DFT results

Task: estimate the SCAN+rVV10 result for MgB₄(001) surface (space group Pnma) (14.8 Å thick film) (remark: doubtful: it includes the strain energy of another functional's geometry).
Answer: surface energy 2.56 J/m2

Q: What does hybrid DFT (HSE06) give for Y₂Ni₆B(111) surface (space group Fm3̄m) (17.8 Å thick film) (remark: doubtful: it includes the strain energy of another functional's geometry)?
A: The surface energy is 1.31 J/m2.

Q: What does DFT (PBEsol) give for K₂Pd₃Te₄(001) surface (space group Fmmm) (20.2 Å thick film)?
A: The surface energy is 0.09 J/m2.

Task: estimate the DFT-LDA result for the (11-20) surface of VZrCN (space group R-3m) (4.6 Å film) (remark: doubtful: it includes the strain energy of another functional's geometry).
Answer: surface energy 3.07 J/m2

Q: What does DFT (PBEsol) give for Zr₃GaO(100) surface (space group Cmcm) (3.5 Å thick film)?
A: The surface energy is 1.88 J/m2.

Task: estimate the rMS-RPBEl result for ordered Cd₀.₂Hg₀.₈Se₀.₄Te₀.₆(100) surface (space group I4̄m2) (9.0 Å thick film) (remark: doubtful: it includes the strain energy of another functional's geometry).
Answer: surface energy 0.05 J/m2

Task: estimate the HISS result for RhCoZnSn(110) surface (space group F4̄3m) (8.6 Å thick film) (remark: doubtful: it includes the strain energy of another functional's geometry).
Answer: surface energy 1.23 J/m2

Task: estimate the PET-OMat-S (machine-learned potential) result for Mg₃Ir₂PdIn₃(101̄0) surface (space group P6̄2m) (6.6 Å thick film).
Answer: surface energy 1.13 J/m2

Task: estimate the r2SCAN+D3(BJ)-ATM result for ordered In₀.₂Al₀.₈P(100) surface (space group I4̄) (8.8 Å thick film).
Answer: surface energy 1.79 J/m2

Task: estimate the DFT (PBEsol) result for LaCO(010) surface (space group C2/m) (5.9 Å thick film).
Answer: surface energy 0.90 J/m2

Task: estimate the DFT (PBEsol) result for SrFe₂ZrO₆(110) surface (space group Pmn2₁) (8.8 Å thick film) (remark: not the ground state).
Answer: surface energy 1.50 J/m2

Q: What does DFT (PBEsol) give for the (100) surface of Sc2Cu2Sn (space group P4/mbm) (7.1 Å film)?
A: The surface energy is 1.55 J/m2.